Calculated properties

Compound  Symmetry  System  Theory  Remark  Result
ZnCd2BeTe4  No. 160  -  LAK  -  computed Eg 1.72 eV
SnCuSb2  No. 65  -  r2SCAN meta-GGA  without LO-TO splitting  highest Γ-point phonon frequency 189 cm-1
ZrHf3O2S2  No. 156  -  GGA-PBEsol  without LO-TO splitting  highest Γ-point phonon frequency 396 cm-1
MgBeSe2  No. 115  -  r2SCAN meta-GGA  -  E_form -1.13 eV/atom
Zn4Cd2MgO7  No. 160  -  GGA-PBEsol  -  atomic volume 12.9 A^3/atom
AlAg2Y  No. 225  -  r2SCAN meta-GGA  -  atomic volume 19.7 A^3/atom
InHf2  No. 194  -  revTPSS  doubtful: it includes the strain energy of another functional's geometry  E_form -0.16 eV/atom
MoNi2Ga  P4/mmm  -  GGA-PBEsol  -  K0 218 GPa
ordered Mg0.5Zn0.5O  No. 123  +3% uniaxial strain along [110]  r2SCAN meta-GGA  -  strain energy 4.705 meV/atom; uniaxial stress (+ tensile, − compressive) 5.162 GPa
Cd2Mg2SeTe3  No. 42  -  GGA-PBEsol  -  K0 41 GPa
Zn2SSe  P3m1  -  DFT-LDA  -  atomic volume 19.9 A^3/atom
Li2K2SeTe  No. 99  -2.4% uniaxial strain along [110]  PET-OMat-S (machine-learned potential)  -  atomic volume 27.3 A^3/atom